Q: What does RPBE on r²SCAN geometries give for a zirconium dopant on a silicon site (Zr(Si)) in tetragonal MoSi2 (molybdenum disilicide) (I4/mmm) (remark: not checked against measurements; may not be converged with the cell's size)?
A: The dissolution energy of Zr with elemental bulk Zr and Si as reference states is 1.92 eV.

Q: What does DD-r²SCAN give for a nitrogen dopant on an oxygen site (N(O)) in o-hafnium oxide (Pca2_1) (O sublattice position coordinated by 4 Hf atoms, mean separation 2.18 Å, total spin magnetization 1 μB (charge state 0), 0 μB (charge state -1), metastable state of the 0 defect) (remark: such values missed their lab check)?
A: The relaxation energy in charge state 0, from the equilibrium geometry of charge state -1 is 1.22 eV, the Huang–Rhys factor in charge state 0, starting from the geometry of charge state -1 is 38, the ħΩ (charge 0, 0/-1 configuration coordinate) is 27 meV, the relaxation energy in charge state -1, from the equilibrium geometry of charge state 0 is 1.34 eV, the Huang–Rhys factor in charge state -1, starting from the geometry of charge state 0 is 40 and the ħΩ (charge -1, 0/-1 configuration coordinate) is 29 meV.

Task: estimate the r²SCAN-D4/SMD//B3LYP-D4 result for the wet-chemical oxidation of SiGe by aqueous peracetic acid as modeled at the Si-H bond of the SiH(GeH3)(OH)-H cluster (explicit solvation by 3 further H2O, 1 mol/L etchant, a pathway other than the lowest identified, oxidation proceeding in one step) (remark: this method missed its lab check).
Answer: Gibbs free energy barrier at 25 °C (largest rise from the reactants or any preceding minimum) 66.6 kJ mol⁻¹

Task: estimate the LAK on r²SCAN geometries result for a Zn atom (bonded to 4 O; 3.52 Å from the defect) at interstitial H (charge -1; as a hydroxyl; nearest metals Zn at 2.0 Å, Zn at 2.3 Å, Zn at 2.5 Å, Zn at 2.5 Å and Zn at 2.8 Å) in amorphous indium zinc oxide with an atomic In:Zn ratio of 1:5 (remark: such values missed their lab check; a learned potential made the glass; it may ionize in a larger cell; metals trap two of the electrons, and in HSE06 such forms are almost never as stable as charge +1; the sign means little, as η is near 1).
Answer: ⁶⁷Zn NQCC (C_Q) 19.0 MHz

Q: What does HSE06 (relaxed in HSE06) give for O interstitial in amorphous In-Ga-Zn-O (In:Ga:Zn = 3:1:1) (at a site where it rests at charge 0 as a peroxide ion, with O bonded to Zn at 2.00 Å, In at 2.19 Å, In at 2.21 Å, and O bonded to In at 2.33 Å, In at 2.42 Å, Zn at 2.50 Å, In at 2.55 Å, Fermi level at the conduction band minimum, against ½O2) (remark: a learned potential made the glass; not checked against measurements, and a related check on crystals missed; one site in one model; includes a lasting rearrangement of the glass)?
A: The formation energy of the defect in the -2 charge state is -0.47 eV.

Task: estimate the DD-r²SCAN result for a silver dopant on an indium site (Ag(In)) in zinc-blende indium phosphide (F-43m) (spin state with total moment 2 μB for defect charge 0 and 1 μB for defect charge -1) (remark: such values missed their lab check).
Answer: vertical transition energy for radiative electron capture, initial charge state 0 0.97 eV, vertical electron photoionization energy of the defect in charge state -1 1.18 eV, vertical emission energy for recombination of a valence band hole with the defect in charge state -1 0.30 eV and vertical excitation energy from the VBM to the defect level, initial charge state 0 0.51 eV

Task: estimate the r²SCAN-D4/SMD//B3LYP-D4 result for H2PO4⁻-induced splitting of Si(OSiH3)(OH)2-OH (SiO2 model cluster) at its Si–O bond under aqueous conditions (3 additional explicit water molecules, 1 M etchant, associative pathway, not the lowest path found) (remark: this method missed its lab check).
Answer: Gibbs free energy barrier at 25 °C (largest rise from the reactants or any preceding minimum) 40.1 kJ mol⁻¹

Task: estimate the r²SCAN on r²SCAN+rVV10 geometries result for an N atom (in C8H25HfN4; bonded to H, 2 C and Hf) of reacted Hf(NMe2)4 (split into C6H18HfN3 (on O) and C2H7N (with H from the slab, with no bond to the surface)) on GaN(10-10) with 1 ML of OH on Ga and 1 ML of H on N (1 ML = one per top-layer atom of that element) (1.01 nm⁻² coverage) (remark: other products may be lower).
Answer: ground-state partial charge on N from Bader analysis -1.18 e, QTAIM charge of N in the presence of the core hole, including the hole's charge -1.18 e and increase in the adsorbate's Bader electron population with the core hole (an overestimate of the charge transfer) 0.09

Q: What does r²SCAN on r²SCAN+rVV10 geometries give for a C atom (in C4H10Al; bonded to 3 H and C; one of 2 alike) of the adsorbed product of the step O-H* + AlEt3 → O-AlEt2* + C2H6 on hydroxylated hexagonal La2O3(0001) surface at a coverage of 10.0 OH nm⁻² (0.83 nm⁻² coverage) (remark: one of several forms of this termination; the surface is metastable, as it has a lower form; the product may have lower forms; a little less sure, as it converged slowly)?
A: The QTAIM charge of C in the presence of the core hole, including the hole's charge is -1.06 e and the increase in the adsorbate's Bader electron population with the core hole (an overestimate of the charge transfer) is 0.09.

Task: estimate the RPBE on r²SCAN geometries result for an indium dopant on a silicon site (In(Si)) in cubic NiSi2 (nickel disilicide) (Fm-3m) (remark: not checked against measurements).
Answer: dissolution energy of In with elemental bulk In and Si as reference states 0.96 eV

Task: estimate the HSE06 result for the zinc–zinc complex (Zn(In)–Zn(In)) in bixbyite indium oxide (Ia-3) (most stable configuration of each charge state) (remark: not checked against measurements).
Answer: algebraically smallest eigenvalue of P_ij, the elastic dipole tensor, in the 0 charge state (positive if the crystal expands) -11.8 eV, middle principal value of the elastic dipole tensor P_ij at q = 0 (positive = expands the crystal) -6.0 eV and largest eigenvalue of the defect force-dipole tensor at charge 0 (positive when the defect expands the lattice) -1.0 eV

Q: What does transition-state theory on rev-vdW-DF2//r²SCAN+rVV10 give for the etch step (*Si)(*SiH)2Si• + C2F6(g) → (*Si)(*SiH)2SiF + CF3(CF2)(g) (the dangling bond taking F from C2F6) on hydrogen-terminated silicon (110) with one Si-H bond per top-layer atom (1.25 nm² surface cell) (remark: r2SCAN+rVV10 missed its lab check on barriers; semilocal DFT tends to lower or remove radicals' barriers)?
A: The log10 of the reaction rate per free site in s⁻¹ from the gas phase at 1 Torr and 25 °C is -9.9, the log10 of the reaction rate per free site in s⁻¹ from the gas phase at 1 Torr and 250 °C is -4.6, the log10 of the reaction rate per free site in s⁻¹ from the gas phase at 1 Torr and 600 °C is -1.6, the common logarithm of the rate coefficient in s⁻¹ for crossing the barrier from the adsorbed state at 25 °C is -1.0 and the common logarithm of the rate coefficient in s⁻¹ for crossing the barrier from the adsorbed state at 250 °C is 5.0.

Task: estimate the r²SCAN+rVV10 with HSE06 band edges + a hydrogenic model with r²SCAN's band mass result for Y on Ge's site in Ge4Se3S (P-1) (an ordered alloy, on the 2i site with 1 S + 2 Se neighbours at a mean 2.53 Å) (remark: this method missed its lab check).
Answer: trap level E_t − E_v (0/1+) 1.44 eV and trap depth E_c − E_t (0/1+) 0.01 eV

Task: estimate the HSE06 on r²SCAN geometries result for α-Ga2O3:Cl (R-3c) with Cl_O on 4.17% of O sites, 2.6×10²¹ cm⁻³ (periodic charge-neutral doping, pristine r2SCAN lattice constants, SOC not included) (remark: not checked against measurements).
Answer: electron–dopant scattering potential (rms matrix element × cell volume) for states 0.86 Å⁻¹ apart and 1.91 eV from the band edge 3 eV Å³

Task: estimate the r²SCAN+rVV10 result for the reaction As4(g) → As4* (adsorption of a growth species) on pristine (110) facet of GaP (1.25 nm² supercell) (remark: its k-points omit Γ, so the gap may be too wide).
Answer: energy of the highest occupied slab level before adsorption, vacuum-referenced -5.79 eV, E_LUMO of the slab before adsorption, referenced to the vacuum level -3.92 eV, E_HOMO − E_vac of the slab with the molecule adsorbed -5.38 eV and LUMO of the slab with the adsorbed molecule vs. vacuum -3.50 eV

Q: What does transition-state theory on HSE06-D3(BJ)//r²SCAN+rVV10 with a CCSD(T) cluster correction give for the etch step (*O)SiF3 + HF(g) + NH3(g) → *OH + NH3(g) + SiF4(g) (HF breaking the last Si-O back bond, with NH3 as the proton's relay; once the site has reacted with 2 HF) on α-cristobalite SiO2(101) with a surface NH2 density of 4.9 nm⁻² (1.63 nm² surface cell) (remark: r2SCAN+rVV10 missed its lab check on barriers; the products lie above the transition state; the surface is metastable, as it has a lower form)?
A: The log₁₀(k / 1 s⁻¹), barrier crossing from an intermediate, T = 25 °C is 2.9, the log₁₀(k / 1 s⁻¹), barrier crossing from an intermediate, T = 250 °C is 7.5 and the log₁₀(k / 1 s⁻¹), barrier crossing from an intermediate, T = 600 °C is 10.0.

Q: What does PBEsol ΔSCF on r²SCAN+rVV10 geometries give for a Si atom (bonded to 2 H and 2 Cl, and to N of the surface) of intact adsorbed SiH2Cl2 on TaN(100) (cubic, clean, distorted) (0.65 nm⁻² coverage) (remark: its lab check passed, but had no case like this; the thin slab distorts; the surface is metastable, as it has a lower form; the slab is probably too thin, so it may be 0.4 eV off; at best metastable, as a reacted form is lower)?
A: The E_B(Si 2p3/2) (E_F = 0, calibrated to one experimental line) is 101.96 eV.

Task: estimate the r²SCAN result for an O atom (bonded to 4 Zn; 2.90 Å from the defect) at an O vacancy holding two H (charge 0; as two H on metals; the missing O was bonded to 1 Ga and 3 Zn; nearest metals Zn at 2.0 Å, Ga at 2.2 Å, Zn at 2.3 Å, Zn at 2.3 Å and Ga at 3.3 Å) in amorphous gallium zinc oxide with an atomic Ga:Zn ratio of 1:2 (remark: not checked against measurements; a learned potential made the glass; with the core hole its sign may differ).
Answer: O 1s binding energy shift in the initial-state approximation, relative to the O mean in the pristine film -0.12 eV and initial-state O 1s core-level shift (CLS) from the same atom's binding energy in the pristine structure 0.01 eV

Task: estimate the r²SCAN-D4/SMD//B3LYP-D4 result for low-k OSG Si-O scission by HF with HCl (aqueous, cluster model Si(OSiH3)(CH3)2-OSiH3) (3 additional explicit water molecules, 1 M preassociated etchant, associative pathway) (remark: this method missed its lab check; in ωB97M-V/SMD it lies below a neighboring minimum, so is no barrier from that side).
Answer: Gibbs energy at 25 °C of the second transition state, where the silicon–oxygen bond breaks, referenced to infinitely separated reactants 75.5 kJ mol⁻¹

Task: estimate the DLPNO-CCSD(T)/CBS//B3LYP-D4 plus ωB97M-V/SMD solvation result for the oxidation of SiF3-H at its Si-H bond by HCl-containing aqueous H2O2 (multi-step oxidation pathway, 3 extra explicit waters, 1 mol L⁻¹ pre-associated etchant) (remark: this method missed its lab check).
Answer: Gibbs free energy barrier at 25 °C (largest rise from the reactants or any preceding minimum) 93.2 kJ mol⁻¹ and log₁₀(k_TST/s⁻¹) per bond (25 °C, [preassociated etchant] = 1 M) -3.5

Task: estimate the HSE06 on r²SCAN geometries result for As-core undissociated 60° dislocation with Fe on the Ga site, in cubic GaAs (gallium arsenide) (F-43m) (Burgers vector 1/2⟨110⟩, line along ⟨110⟩, glide plane (111), core structure: glide set, with a 5/7 ring and a single period, one defect per 16.0 Å of line) (remark: the same calculation in r2SCAN missed its lab check in Si; includes the potential of a charged line, which depends on the cell).
Answer: defect–dislocation binding energy for q = -1, positive for attraction 0.42 eV

Q: What does RPBE give for the Si vacancy on Si-terminated C11b WSi2(001) (ideal cut, lowest-energy termination) (remark: the same calculation in r2SCAN missed its lab check on pure metals' adatoms; this ideal face wouldn't be stable in equilibrium)?
A: The barrier height for migration is 0.71 eV.

Q: What does harmonic transition-state theory on RPBE//rev-vdW-DF2 give for the reaction SiCl4* → SiCl3* + Cl* on Si-terminated Mo3Si(110) precovered with 4.4 Cl per nm² (1.35 nm² cell) (remark: any barrier to entering the layer is left out; DFT didn't follow the whole path)?
A: The log10 γ (reaction probability per gas-phase collision with the surface, no blocking by the layer, 300 °C) is -13.8.

Q: What does r²SCAN give for vacancy-mediated lanthanum diffusion in cubic RuAl (ruthenium aluminide) (Pm-3m) (at an Al lattice site with a paired Al vacancy, rich limits bounded by the pure elements or by spontaneously forming vacancies, no competing compounds included) (remark: this method missed its lab check; a structure wasn't relaxed in its final electronic state; an upper bound; the vacancy wasn't relaxed in its final electronic state; diffusion in real samples may be far faster)?
A: The diffusion activation energy at the equilibrium vacancy concentration under Ru-rich conditions is 5.29 eV and the diffusion activation energy at the equilibrium vacancy concentration under Al-rich conditions is 6.71 eV.

Task: estimate the DD-PBE0 result for interstitial O2 in amorphous Ga-Zn-O (Ga:Zn = 5:1) (mean for sites next to voids, Fermi energy at the conduction band edge, with respect to gaseous O2) (remark: a learned potential made the glass; not checked against measurements, and a related check on crystals missed; without dispersion).
Answer: formation energy of the defect in the 0 charge state 1.14 eV, formation energy of the defect in the -1 charge state -0.52 eV and formation energy of the defect in the -2 charge state -1.94 eV

Task: estimate the r²SCAN+rVV10 result for a surface C atom (bonded to 3 Si, and to B of the adsorbate; 0.1 Å above the adsorbate-free surface's top heavy atom) beside reacted BCl3 (split into BCl2 (on C and Si) and Cl (on Si)) on bare 4H-SiC(11-20) (0.93 nm⁻² coverage) (remark: other products may be lower).
Answer: minimum bond distance r_min(C–Si) 1.87 Å, longest C–Si bond length 1.97 Å and C–B(ads) bond length 1.52 Å

Task: estimate the G0W0@ωB97X-D3(BJ)//ωB97X-D3(BJ) result for gaseous TeMe(vinyl) (name: methyl(vinyl)tellurium).
Answer: ionisation energy of occupied level 1, counted from the highest, degenerate levels grouped 7.7 eV

Task: estimate the TASK on r²SCAN+rVV10 geometries result for 2H-WSe2 (P63/mmc) substitutionally doped with iron to 6.7×10²⁰ cm⁻³ (4.17% of the tungsten sites) (bulk layered crystal, neutral periodic doping, lattice not relaxed after doping (undoped r2SCAN+rVV10), site symmetry -6m2, without SOC) (remark: not checked against measurements; another form is close in energy, and other methods may prefer it; the valence band edge is ill-defined).
Answer: band-center energy of the second-lowest Fe d level in the minority-spin conduction band, referenced to the VBM 2.19 eV, second-lowest minority-spin Fe d conduction-band level, bottom above the VBM 2.13 eV, highest energy of the second-lowest minority-spin iron d level in the conduction band above the valence-band top 2.23 eV, filling of the second-lowest minority-spin Fe d level in the conduction band 0.0 % and Fe weight of the second-lowest minority-spin Fe d state in the conduction band 56 %

Task: estimate the r²SCAN result for hexagonal SiC (4H, P6₃mc) containing 7.6×10²⁰ Bi atoms/cm³ in place of 1.56% of the C atoms (uncharged dopants in a regular array, each on a hexagonal site next to 4 silicon atoms, r2SCAN lattice as before doping, 3m symmetry at the dopant, SOC ignored) (remark: not checked against measurements; another form is close in energy, and other methods may prefer it; the valence band edge is ill-defined).
Answer: calculated band centre of the Bi p gap band above the VBM 0.19 eV, calculated Bi p gap-state band bottom, measured from the valence-band maximum -0.09 eV, calculated top of the Bi p level in the gap, above the valence band edge 0.52 eV, occupied fraction of the Bi p-like level inside the energy gap 100 % and Bi site projection of the Bi p impurity level in the gap 28 %

Q: What does ωB97M-V/C-PCM//B3LYP-D4 give for Ge-Ge bond oxidation by aqueous peracetic acid (Ge cluster model Ge(GeH3)(OH)2-GeH3) (extra explicit H2O: 3, etchant: 1 mol/L, reaction type: multistep oxidation) (remark: this method missed its lab check; probably too high, as this functional overestimates saddles with a long O-O bond)?
A: The ΔG(TS2) vs. separated reactants, 2 Ge–O bonds forming, Ge–Ge breaking, O–O breaking, T = 25 °C is 110.1 kJ mol⁻¹.

Task: estimate the transition-state theory on RPBE with PBEsol's prefactor result for a single W adatom on Ru(0001) with a quarter monolayer of N (remark: not checked against measurements; the added element's arrangement is assumed).
Answer: site-to-site jump frequency per path along the easiest direction at 25 °C 1.1 s⁻¹, site-to-site jump frequency per path along the easiest direction at 100 °C 340 s⁻¹, site-to-site jump frequency per path along the easiest direction at 250 °C 240000 s⁻¹ and site-to-site jump frequency per path along the easiest direction at 400 °C 9e+06 s⁻¹

Q: What does PBEsol on r²SCAN geometries give for vacancy-mediated germanium diffusion in hexagonal V2AlC (vanadium aluminum carbide) (P6_3/mmc) (on the Al sublattice, in a pair with one Al vacancy) (remark: not checked against measurements; activation energies built on it missed their lab check)?
A: The barrier to migration parallel to the (001) plane is 0.85 eV and the highest saddle-point energy for solute jumps, relative to the most stable solute–vacancy pair is 0.61 eV.